Computed values

| Formula | Space group | Case | Functional | Remark | Result |
|---|---|---|---|---|---|
| fluorite-type CoSi2 | Fm-3m | +1.6% biaxial strain in the (001) plane, other dimensions held | GGA-PBEsol | - | average DOS within approximately ±0.2 eV of the Fermi level 0.353 states/eV per atom; ⟨v_F⟩ 7.288 10⁵ m/s; elastic strain energy 8.067 meV atom⁻¹; direction-averaged in-plane stress σ_ip (positive for tension) 6.189 GPa |
| hexagonal ordered Cd0.5Mg0.5 | P-6m2, No. 187 | - | DFT-LDA | - | average DOS within approximately ±0.2 eV of the Fermi level 0.284 states/eV per atom; G_H 17.84 GPa; VRH Young's modulus 48.10 GPa; elastic modulus C11 67.44 GPa; elastic modulus C12 44.00 GPa; elastic modulus C13 38.30 GPa |
| trigonal Sn2CSi | P3m1, No. 156 | - | GGA-PBEsol | - | average DOS within approximately ±0.2 eV of the Fermi level 0.348 states/eV per atom |
| hexagonal InPS2 | P-6m2, No. 187 | - | r²SCAN | - | average DOS within approximately ±0.2 eV of the Fermi level 0.280 states/eV per atom; ⟨v_F⟩ 7.138 10⁵ m/s |
| orthorhombic Ge2ZrO6 | Immm, No. 71 | in the unit cell of Hf2ZrO6 | GGA-PBE | doubtful | average DOS within approximately ±0.2 eV of the Fermi level 0.041 states/eV per atom |
| cubic NbRu2Pt | Fm-3m, No. 225 | - | GGA-PBEsol | - | average DOS within approximately ±0.2 eV of the Fermi level 1.325 states/eV per atom; ⟨v_F⟩ 3.226 10⁵ m/s |
| tetragonal Zr2Si | I4/mcm, No. 140 | - | GGA-PBEsol | - | average DOS within approximately ±0.2 eV of the Fermi level 0.548 states/eV per atom |
| rhombohedral Hf3W3Ga2 | R32, No. 155 | under biaxial strain of +1.5% in the (0001) plane, other dimensions fixed | RPBE | - | average DOS within approximately ±0.2 eV of the Fermi level 1.007 states/eV per atom |
| rock-salt VC | Fm-3m, No. 225 | - | DFT-LDA | - | average DOS within approximately ±0.2 eV of the Fermi level 0.530 states/eV per atom; ⟨v_F⟩ 4.887 10⁵ m/s |
| orthorhombic Ag3Cu3Bi2 | Pmm2, No. 25 | - | GGA-PBE | - | average DOS within approximately ±0.2 eV of the Fermi level 0.386 states/eV per atom |
| CaAl2 | Fd-3m | on the lattice of CaIr2 | GGA-PBE | - | average DOS within approximately ±0.2 eV of the Fermi level 0.444 states/eV per atom |
| orthorhombic ZrSi | Cmmm, No. 65 | - | SCAN | - | average DOS within approximately ±0.2 eV of the Fermi level 0.409 states/eV per atom |
| monoclinic Ta5NbC3 | Cm, No. 8 | -2% (100) biaxial strain | r²SCAN | - | average DOS within approximately ±0.2 eV of the Fermi level 0.221 states/eV per atom; elastic strain energy 18.73 meV atom⁻¹; direction-averaged in-plane stress σ_ip (positive for tension) -11.35 GPa |
| cubic In2O | Pn-3m, No. 224 | - | GGA-PBE | - | average DOS within approximately ±0.2 eV of the Fermi level 0.496 states/eV per atom |
| SnZr2Te6 | P-3m1 | on the lattice of SnPt2Te6 | rev-vdW-DF2 | - | average DOS within approximately ±0.2 eV of the Fermi level 0.402 states/eV per atom |
| trigonal Li2Ag4O3 | P-3m1, No. 164 | at a pressure of 6 GPa | rSCAN | - | average DOS within approximately ±0.2 eV of the Fermi level 0.433 states/eV per atom |